First-principles data

LiSnNO in Pmmn, on the lattice of LiTiNO | HSE06+BSE | refractive index at 589 nm with excitons 2.239
La2Zr2O7 in C2/m, -3% biaxial strain in the (001) plane | HSE06+BSE | refractive index at 589 nm with excitons 1.990
CsAlS<sub>2</sub> in C2/c, -2.25% uniaxial strain along [010] | G0W0+BSE | refractive index at 589 nm with excitons 1.917
C8H26Al2N4 in P-1, at 4.5 GPa | G0W0+BSE | refractive index at 589 nm with excitons 1.800
Pb2ZrSnO6 in Pmm2 | G0W0+BSE | refractive index at 589 nm with excitons 2.675
Ba<sub>3</sub>GeO<sub>5</sub> in P-43m | G0W0+BSE | refractive index at 589 nm with excitons 1.895 [experiment: Ba3GeO5 (tetragonal): refractive index 1.91 (at 589 nm, greatest principal value)]
Ruddlesden-Popper Sr2SnO4 in I4/mmm | HSE06+BSE | refractive index at 589 nm with excitons 2.040
SrCaY4O8 in F-43m | HSE06+BSE | refractive index at 589 nm with excitons 1.985
BeCdSiO<sub>4</sub> in I-4 | G0W0+BSE | refractive index at 589 nm with excitons 1.769
rock salt AlN, -1% uniaxial strain along [110] | HSE06+BSE | refractive index at 589 nm with excitons 2.359 [experiment: unstrained AlN (P63mc): refractive index 2.11 (at 1550 nm, 300 K)]
α-PbO2-type MgH<sub>2</sub>, +1.6% uniaxial strain along [010], other dimensions held | HSE06+BSE | refractive index at 589 nm with excitons 2.195 [experiment: unstrained MgH2 (P42/mnm): refractive index 1.95 (at 589 nm, middle principal value)]
Ca<sub>2</sub>B<sub>2</sub>SiO<sub>7</sub> in P-42<sub>1</sub>m, -1% uniaxial strain along [100] | G0W0+BSE | refractive index at 589 nm with excitons 1.760